First-principles data

DFT (r2SCAN) gives VTaSe₄ in No. 187 (under biaxial strain of -0.8% in the (0001) plane) a computed energy gap of 0.00 eV.
GFN1-xTB (tight binding) gives Ge5Si3 in P3m1 (-0.5% uniaxial strain along [11-20]) a mean atomic volume of 23.4 Å³/atom.
DFT-PBE gives MgGeTi₂O₆ in No. 146 an enthalpy of formation of -2.56 eV per atom.
PBE+U predicts that Rb₂CrVF₁₀ in No. 26 has an a-axis length of 5.711 angstrom, a cell parameter along the b axis of 7.879 angstrom and a unit-cell parameter c of 10.55 angstrom.